compound; symmetry; system; functional; remark; formation energy [eV/atom]; measured
CoSi; No. 225; -; SevenNet-0 (machine-learned potential); -; -0.1; CoSi (P213): formation enthalpy -100.4 kJ/mol (298 K)
ErCuSn; No. 216; -; DFT (PBEsol); -; -0.6; -
HfTaC2; No. 6; -; DFT (PBE); -; -0.9; -
SnSiGe2; R3m; -; DFT (PBE); -; 0.1; -
La6CoHg22; No. 225; -; DFT (PBE); -; -0.3; -
SnNiBO4; No. 64; -; PBE+U; -; -1.9; -
GeSb2STe3; R3m; -; rev-vdW-DF2; -; -0.2; -
TlSe-type TlInTe2; -; -; DFT-LDA; doubtful: it includes the strain energy of another functional's geometry; -0.3; -
Sr2MnGa3O8; No. 4; -; PBE+U; -; -2.5; -
Nb3Mo2N5; No. 12; -; RPBE; doubtful: it includes the strain energy of another functional's geometry; -0.7; -
W3NbSe2Te6; Pm; -; PET-MAD-S 1.6 (machine-learned potential); doubtful: it includes the strain energy of another functional's geometry; -0.3; -
Mg2PCl; No. 160; -; rev-vdW-DF2; -; -0.9; -
Mg2PBr; P-6m2; -; revTPSS; -; -0.8; -
Sr2RuTiO6; No. 87; -; DFT (PBE); doubtful: it includes the strain energy of another functional's geometry; -2.5; -
TiRuAgAl; No. 216; -; DFT (PBEsol); doubtful: it includes the strain energy of another functional's geometry; -0.3; -
α-MgSO4; -; -; r²SCAN+rVV10; doubtful: it includes the strain energy of another functional's geometry; -2.2; formation enthalpy -1284.9 kJ/mol, or -2.2195 eV/atom (298 K)
Sn3S2Se4; P3m1; -; LAK; doubtful: it includes the strain energy of another functional's geometry; -0.4; -
AuI; No. 186; -; r2SCAN meta-GGA; -; 0.0; AuI (P42/ncm): formation enthalpy 0.2 kcal/mol (298 K)
NaAuCl2; No. 38; -; PET-OMAD-S (machine-learned potential); -; -0.8; -
Hg6S2SeTe3; No. 8; -; DFT (PBEsol); -; -0.2; -
VTi3Si8; No. 25; -; DFT (PBEsol); -; -0.6; -
Ga3B3N4P2; No. 156; -; rSCAN; doubtful: it includes the strain energy of another functional's geometry; 0.2; -
K2VNbO6; No. 123; -; DFT (PBEsol); -; -2.4; -
ErFe4Sb12; No. 204; -; DFT (PBE); -; -0.1; -
TaNbO5; No. 6; -; PW91; -; -2.8; -
TiTa2Si6; No. 21; -; PW91; doubtful: it includes the strain energy of another functional's geometry; -0.5; -
cubic perovskite YAlO3; No. 221; -; DFT (PBE); -; -3.2; YAlO3 (perovskite, Pnma): formation enthalpy -1813.4 kJ/mol (298 K)
TiWSn4; No. 43; -; PET-MAD-S 1.6 (machine-learned potential); -; 0.0; -
SnGeSe2; No. 123; -; PET-OMAD-S (machine-learned potential); -; -0.3; -
CuI; -; freestanding sheet; SCAN; -; -0.3; -
InTaC2; No. 186; -; PET-OMAD-S (machine-learned potential); -; 0.5; -
TiAl3; No. 12; -; LAK; doubtful: it includes the strain energy of another functional's geometry; -0.2; TiAl3 (I4/mmm): formation enthalpy -146.44 kJ/mol (298 K)